## MgSc<sub>3</sub>N (space group P1), neutral V<sub>Sc</sub> defect (site 3 of 6), supercell size: 30 atoms
DFT (PBEsol) results
density of states within about 0.4 eV of the Fermi energy: 0.983 states/eV per atom

## LaYAgCu (space group P4mm)
r2SCAN meta-GGA results
density of states within about 0.4 eV of the Fermi energy: 0.827 states/eV per atom

## MgSc<sub>2</sub>Fe(110) surface (space group P4/mmm), 11.0 Å slab
r2SCAN meta-GGA results
mean NN distance: 2.725 Å
film thickness (nucleus to nucleus): 8.960 Å
shortest interatomic distance: 2.484 Å

## Hg<sub>2</sub>SeTe(100) surface (space group Pmn2<sub>1</sub>), 9.0 Å slab
HSE06 hybrid DFT results
theoretical minimum direct band gap: 1.311 eV

## Sr2Pt3Zn6 (space group P-62m), (10-10) surface, 20.0 Å film
r2SCAN meta-GGA results
vacuum work function: 3.28 eV

## rock-salt SnSe (space group Fm-3m), Mn substituting for Sn, 1 in 16
N12 results
total spin moment per cell: 5 μB
max. atomic spin moment m<sub>s</sub>: 4.106 μB

## Sc<sub>2</sub>InN(10-10) surface (space group P6<sub>3</sub>/mmc), 8.4 Å slab
DFT-LDA results
remark: doubtful: it includes the strain energy of another functional's geometry
surface energy: 2.00 J/m2

## Ti<sub>4</sub>TaAl<sub>5</sub> (space group P2/m)
HSE06 hybrid DFT results
theoretical E<sub>gap</sub>: 0.00 eV

## RuCo<sub>3</sub>(11-20) surface (space group P-6m2), 5.1 Å slab
r2SCAN meta-GGA results
remark: doubtful
vacuum work function: 4.51 eV

## ScNb2O6 (space group P21/c), (010) surface, 4.8 Å film
DFT (PBEsol) results
density of states within about 0.2 eV of the Fermi energy: 0.397 states/eV per atom

## NaTi<sub>5</sub>Se<sub>8</sub> (space group C2/m), neutral Na<sub>i</sub> defect, supercell size: 28 atoms
DFT-LDA results
density of states within about 0.4 eV of the Fermi energy: 0.708 states/eV per atom

## Hf<sub>3</sub>Si<sub>2</sub>(100) surface (space group P4/mbm), 17.4 Å slab
r2SCAN+SOC results
density of states within about 0.2 eV of the Fermi energy: 0.705 states/eV per atom

## Ti<sub>2</sub>Pd<sub>2</sub>Sn(0001) surface (space group R-3m), 9.5 Å slab
r2SCAN+D3(BJ)-ATM results
vacuum work function: 3.73 eV

## HfNiSi<sub>2</sub> (space group P4/nmm)
PBEsol+DMFT results
max. long-lived d moment (PM state): 0.085 μB
highest instantaneous on-site magnetic moment of the d electrons: 0.990 μB
quasiparticle mass enhancement 1/Z: 1.145

## Hf<sub>7</sub>Ta (space group Im-3m)
r2SCAN meta-GGA results
remark: doubtful: the cell and its end members may not have kept one structure
ΔH<sub>mix</sub> from the Im-3m end members Ta and Hf: 36.08 meV/atom

## NbRuCu (space group I4mm)
SevenNet-l3i5 (machine-learned potential) results
remark: without LO-TO splitting
ω<sub>max</sub>(Γ): 241 cm-1